Within rev-vdW-DF2, Al(C2H5)3 adsorbed on the C2H5-precovered Al-terminated Al3Ti(110) surface (5.0 C2H5/nm²) (surface cell area 1.4 nm²) (remark: it may split as it lands) is found to have a Al-C bond length within the adsorbate of 1.98 Å and a C-C bond length within the adsorbate of 1.54 Å.
Within r²SCAN with HSE06 band edges, a N_i center in rutile GeO2 in P42/mnm (under the most favourable growth conditions for the dopant, Δμ_N = -1.03 eV relative to the elemental phase) (remark: a lower state may be missing; not checked against measurements) is found to have a formation energy with Fermi level at valence band top (charge +3) of 2.79 eV.
Within r2SCAN, interstitial H in amorphous In-Ga-Sn-O with an In:Ga:Sn atomic ratio of 4:1:1 (155-atom model no. 6, E_F = E_CBM, chemical potential from ½H2) (remark: a learned potential made the glass; not checked against measurements) is found to have a formation energy at the most stable site (charge +1) of -1.75 eV and a formation energy at the most stable site (charge -1, counting only the hydride at -1) of 1.21 eV.
the reaction cyclo[CH(CH3)CH2CH2CH2CH2]* → cyclo[C(CH3)CH2CH2CH2CH2]* + H* on Al-terminated D023-ZrAl3(110) was studied in rev-vdW-DF2, where its C-H distance in the transition state (breaking bond) equals 1.64 Å, its magnitude of the transition state's imaginary frequency (rigid slab) equals 1098 cm-1, its net Bader charge on the adsorbate in the transition state equals -0.93 e and its zero-point correction to the forward barrier equals -0.18 eV.
Si on Al's site at the As core of the 30° Shockley partial in AlAs in F-43m (Burgers vector 1/6⟨112⟩, line along ⟨110⟩, glide plane (111), core structure: glide set, with its core atoms paired along the line, one defect per 16.1 Å of line) was studied in dielectric-dependent r²SCAN hybrid on r²SCAN geometries (remark: the same calculation in r2SCAN missed its lab check in Si; includes the potential of a charged line, which depends on the cell), where its binding energy to the dislocation (positive if they attract, charge +1) equals 0.07 eV.
Within rev-vdW-DF2 on r²SCAN+rVV10 geometries, the reaction Si-H + CH3OH → Si-OCH3 + H2 of one molecule with one Si-H bond in hydrogenated amorphous silicon carbide (SiC:H) with 42% H (modelled as Si40C44H60) (at one 1.5 Å bond picked for a low transition state and for a low product, with the attacked Si bonded to 1 H and 3 C, and the leaving H to 1 Si) (remark: not checked against measurements; the glass is a bond-switching model) is found to have an energy of the molecule beside the bond before it reacts (relative to the free gas and the empty glass) of -0.12 eV.
Within HSE06, Zn on Al's site next to Zr on Al's site in wurtzite AlN in P63mc (charge -1, spin 1/2, about Cs symmetry, nucleus: Zr with 5 N at 1.99 to 2.70 Å, part of the defect and with the most spin) (remark: hardly checked against measurements for such a metal; much of the isotropic part may be the PAW potential's error; the isotropic part is numerically unsure by about 3 MHz; the orbital term is left out, and may be large; the isotropic part lacks core polarization) is found to have an isotropic ⁹¹Zr hyperfine coupling a of 99.2 MHz.
Within HSE06, As_Ge-V_Ge in diamond-cubic Ge (at the measured lattice, charge 0, spin 1/2, about Cs symmetry, nucleus: As with 3 Ge at 2.48 Å, part of the defect, 3.62 Å from the atom with the most spin) (remark: probably depends on the cell's size; sensitive to the k-mesh; rough, as it's sensitive to the k-mesh; the isotropic part lacks core polarization; in a test radical the isotropic part was over 25% off the all-electron value) is found to have an isotropic ⁷⁵As hyperfine coupling a of 1.35 MHz and an axial ⁷⁵As hyperfine coupling b (A∥ = a + 2b) of -0.76 MHz.
Within LC-ωPBE-D3(BJ)/SMD//B3LYP-D4, the aqueous cleavage of the Mo-O bond of MoO2(OH)-OMoO2OH (a cluster model of MoO3) by HF2⁻ (1 further explicit water, etchant at 1 mol/L, a path on which the metal first binds the new group) (remark: this method missed its lab check; includes the metal's uptake of water; the metal may hold too few waters; with so few waters the separated reactants lie too high, so the etchant seems too reactive; forms with a further bridge, which can be much lower, were left out) is found to have a Gibbs energy of the reactant complex relative to the separated reactants (25 °C) of -5.5 kJ/mol, a Gibbs energy of the first transition state relative to the separated reactants (Mo-F forms and H transfer, 25 °C) of 11.3 kJ/mol, a Gibbs energy of the first intermediate relative to the separated reactants (with the bond whole and a new group other than water on the metal, 25 °C) of -27.2 kJ/mol, a Gibbs energy of the second transition state relative to the separated reactants (Mo-F forms and H transfer, 25 °C) of -16.7 kJ/mol, a Gibbs energy of the second intermediate relative to the separated reactants (with the bond whole and a new group other than water on the metal, 25 °C) of -38.4 kJ/mol and a Gibbs energy of the third transition state relative to the separated reactants (Mo-O breaks and H transfer, 25 °C) of -7.9 kJ/mol.
Within G0W0@ωB97X-D3(BJ)//ωB97X-D3(BJ), gaseous ReI4 (name: rhenium tetraiodide) (remark: not checked against measurements) is found to have a binding energy of occupied level 1 (counted from the highest, with levels of like energy grouped) of 7.8 eV, a binding energy of occupied level 2 (counted from the highest, with levels of like energy grouped) of 8.3 eV, a binding energy of occupied level 3 (counted from the highest, with levels of like energy grouped) of 8.7 eV, a binding energy of occupied level 4 (counted from the highest, with levels of like energy grouped) of 9.3 eV, a binding energy of occupied level 5 (counted from the highest, with levels of like energy grouped) of 9.6 eV and a binding energy of occupied level 6 (counted from the highest, with levels of like energy grouped) of 9.8 eV.
an adsorbed Cr monomer at a type-B step (triangular microfacet) on Pt(111) was studied in transition-state theory on RPBE with PBEsol's prefactor (remark: the same calculation in r2SCAN+rVV10 missed its lab check on barriers; only a scale, as the barrier is under 3 kT), where its rate per path of hopping on the terrace (400 °C) equals 1.9e+11 s⁻¹.
Within harmonic transition-state theory on rev-vdW-DF2, the elementary step RhCl(PF3)2* → Rh(PF3)2* + Cl* on Al-covered Rh(111) with 11.4 preadsorbed Al atoms per nm² (surface cell area 1.57 nm²) (remark: this method missed its lab check on clean surfaces' barriers; the surface itself rearranges; the layer rearranges into a lower form than its reference; an adsorbed state may be short-lived; it may split as it lands; counts from the reactant's rearranged layer; the top may be too high, as its layer is in a higher form than the reactant's; the search may have missed a lower arrangement of the layer; may be too fast, as any rise to the separated fragments isn't counted) is found to have a log10 of the forward rate constant in s⁻¹ (200 °C) of 11.9, a log10 of the forward rate constant in s⁻¹ (300 °C) of 12.0 and a log10 of the forward rate constant in s⁻¹ (400 °C) of 12.1.
Within PBEsol, the band of the scissor of NH2 bonded to Si (the lower in wavenumber of 2 such; one mode per cell) at the reacting site after the step N-H* + Hf(NMe2)4 → N-Hf(NMe2)3* + HNMe2 on β-Si3N4(10-10) with 4.5 NH2 and 4.5 NH per nm² (1.3 nm² cell) (remark: not checked against measurements; the product may have lower forms) is found to have an infrared intensity (per cell, field normal to the surface) of 13 km/mol.
The reaction O-Al(iBu)2* + H2O → O-Al(iBu)(OH)* + isobutane (co-reactant's ligand exchange; following O-H* + Al(iBu)3 → O-Al(iBu)2* + isobutane; the grafted Al is bonded to one O and one OH of the surface) on α-cristobalite SiO2(101) with 4.9 single silanols per nm² (1.63 nm² cell) was studied in r²SCAN+rVV10, where its highest occupied level of the slab (after the step, with any gaseous product gone, relative to vacuum) equals -7.03 eV, its lowest unoccupied level of the slab (after the step, with any gaseous product gone, relative to vacuum) equals -1.51 eV and its change in the cell's outward dipole (after the step, with any gaseous product gone, from the surface before the step) equals 0.21 e Å.
An O atom (bonded to 3 Zn; to 1 In and 3 Zn without the defect; 3.41 Å from the defect) at interstitial H (charge -1; as a hydroxyl; nearest metals In at 2.2 Å, Zn at 2.3 Å, Zn at 2.3 Å, Zn at 2.5 Å and Zn at 2.8 Å) in amorphous In-Zn oxide (In:Zn = 1:1) was studied in r2SCAN (remark: not checked against measurements; a learned potential made the glass; it may ionize in a larger cell; metals trap two of the electrons, and in HSE06 such forms are almost never as stable as charge +1; without the cell's charged background, about 0.2 eV higher per unit of positive charge; with the core hole its sign may differ), where its initial-state O 1s binding-energy shift (relative to its element's mean in the defect-free film) equals -0.25 eV and its initial-state O 1s binding-energy shift (relative to the same atom without the defect) equals -0.33 eV.
Within r²SCAN on r²SCAN+rVV10 geometries, an O atom (bonded to 2 O) of intact adsorbed O3 on aminated monoclinic HfO2(001), with 3.8 bridging NH2 and 3.8 bridging OH per nm² (coverage 0.95 per nm²) (remark: the surface is metastable, as it has a lower form; at best metastable, as a reacted form is lower; a bond of the surface opens; less sure, as electrons probably drifted into a level that the hole pulls down) is found to have a Bader charge of O (with the core hole, counting its charge) of 0.04 e and an adsorbate's gain of Bader electrons with the core hole (which overstates the charge transfer) of 0.41.